Calculated properties

Formula & Symmetry & System & Method & Remark & ΔE$_{sub}$ [eV] \\
\hline
ordered Ga$_{0.5}$Al$_{0.5}$As & P$\bar{4}$m2 & $\mathrm{Sn_{Al}}$, doped at 1 in 8, biaxially strained by +2% in the (001) plane & PBE+D3(BJ) & - & 1.5 \\
Mo$_3$TiCN$_3$ & P3m1 & $\mathrm{O_{C}}$, 1-in-4 replacement & DFT-PBEsol & - & -1.4 \\
rhombohedral Sb & R$\bar{3}$m & $\mathrm{Sn_{Sb}}$, doped at 1 in 32, biaxially strained by +1.5% in the (0001) plane & DFT-PBE & doubtful: it includes the strain energy of another functional's geometry & 0.0 \\
ordered W$_{0.25}$Mo$_{0.75}$Se$_{1.5}$Te$_{0.5}$ & P3m1 & $\mathrm{I_{Te}}$ (site 1 of 2), 1-in-6 replacement & MACE-MPA-0+D3(BJ) (machine-learned potential) & - & 0.4 \\
cubic GaN & - & $\mathrm{Ge_{Ga}}$, 1-in-16 replacement & DFT-PBEsol & - & 2.0 \\
Y2ScInN4 & C2/m & Sn substituting for In, 1 in 4 & r2SCAN+SOC & doubtful: it includes the strain energy of another functional's geometry & 1.0 \\
MnP-type PdSi & Pnma & Al substituting for Si, 1 in 16 & DFT-r2SCAN & doubtful: it includes the strain energy of another functional's geometry & -0.8 \\
PdPtS2 & Pmm2 & Sb substituting for Pt (site 2 of 2), 1 in 8 & DFT-PBEsol & - & 0.7 \\
InSbSTe$_2$ & R3m & $\mathrm{Br_{Te}}$ (next to 3 Sb), 1-in-14 replacement & rVV10 & doubtful & -1.0 \\
ordered Sc$_{0.5}$In$_{0.5}$N & R$\bar{3}$m & $\mathrm{Mg_{In}}$, in-plane biaxial strain of -2%, (0001) orientation (pseudocubic {111}), 1-in-7 substitution & DFT-PBE & doubtful: it includes the strain energy of another functional's geometry & -1.5 \\
CoNiCu2 & P4mm & Ir substituting for Cu (next to 8 Cu and 4 Ni), under -3.6% of biaxial strain in the (001) plane, 1 in 18 & DFT (LDA) & - & 0.7 \\
Cu$_3$AsSe$_4$ & I$\bar{4}$2m & $\mathrm{Sb_{As}}$, 1-in-4 replacement & DFT-r2SCAN & doubtful: it includes the strain energy of another functional's geometry & -0.3 \\
2H-PbI2 & P-3m1 & Bi substituting for Pb, under -0.75% of biaxial strain in the (0001) plane, 1 in 9 & PBEsol+D3(BJ) & doubtful: it includes the strain energy of another functional's geometry & 1.8 \\
ordered W$_{0.75}$Mo$_{0.25}$SSe & P3m1 & $\mathrm{As_{S}}$ (site 3 of 4), 1-in-12 replacement & DFT-PBE & doubtful: it includes the strain energy of another functional's geometry & 2.0 \\
rock-salt LiH & - & $\mathrm{Co_{Li}}$, 1-in-27 replacement & AM05 & doubtful: it includes the strain energy of another functional's geometry & 1.3 \\
ordered Hf$_{0.5}$Zr$_{0.5}$N & P$\bar{1}$ & $\mathrm{Pb_{Zr}}$, 1-in-8 replacement & DFT-PBE & - & 6.7 \\
TaW3Si8 & Fmmm & Al substituting for Si (next to 5 Si, 1 Ta and 4 W), 1 in 16 & PET-OMat-S (machine-learned potential) & - & 0.3 \\
Al$_5$Rh$_4$Ir & P4/m & $\mathrm{Hg_{Al}}$ (next to 8 Rh), 1-in-15 replacement & PET-MAD-S 1.6 (machine-learned potential) & - & 2.9 \\
NiSi$_2$ & Fm$\bar{3}$m & $\mathrm{In_{Si}}$, 1-in-16 replacement & DFT-PBEsol & doubtful: it includes the strain energy of another functional's geometry & 1.1 \\
MoN & P63/mmc & Bi substituting for Mo (site 1 of 2), 1 in 16 & PW91 & doubtful: it includes the strain energy of another functional's geometry & 6.2 \\
ordered Sn$_{0.75}$Ge$_{0.25}$O$_2$ & C2/m & $\mathrm{In_{Sn}}$ (site 1 of 2), 1-in-12 replacement & DFT-r2SCAN & - & 2.3 \\
ordered ZnS$_{0.5}$Te$_{0.5}$ & R3m & $\mathrm{P_{S}}$, 1-in-7 replacement & SevenNet-l3i5 (machine-learned potential) & - & 1.0 \\
ε-TaN & P$\bar{6}$2m & $\mathrm{Zr_{Ta}}$ (3-fold site), 1-in-18 replacement & PET-OMAD-S (machine-learned potential) & - & -0.6 \\
Ir$_2$BaP$_2$ & I4/mmm & $\mathrm{S_{P}}$, 1-in-10 replacement & PET-OMAD-S (machine-learned potential) & - & 0.8 \\
TiSiC2 & P3m1 & P substituting for C (site 2 of 6), 1 in 24 & PET-OMat-S (machine-learned potential) & - & 0.5 \\
Cu$_2$NF & P$\bar{4}$m2 & $\mathrm{O_{N}}$, 1-in-8 replacement & MACE-MPA-0 (machine-learned potential) & - & -2.6 \\
VNb$_2$Ta$_3$C$_3$ & P3m1 & $\mathrm{Ti_{Nb}}$ (site 1 of 2), 1-in-8 replacement & DFT-PBEsol & - & -0.2 \\
PbSnMg$_6$O$_2$ & I4/mmm & $\mathrm{S_{O}}$, 1-in-6 replacement & MACE-MPA-0 (machine-learned potential) & - & 3.7 \\
cubic diamond (C) & - & $\mathrm{Si_{C}}$, 1-in-54 replacement & PET-OMat-S (machine-learned potential) & - & 4.3 \\
GaCaGeH & P3m1 & $\mathrm{Zn_{Ga}}$, 1-in-9 replacement & DFT-PBEsol & doubtful: it includes the strain energy of another functional's geometry & 0.5 \\
In4N3P & P-43m & S substituting for P, 1 in 4 & DFT-r2SCAN & doubtful & -1.4 \\
YOI & - & $\mathrm{N_{O}}$ in a sheet, 1-in-8 replacement & SevenNet-0 (machine-learned potential) & - & 4.2 \\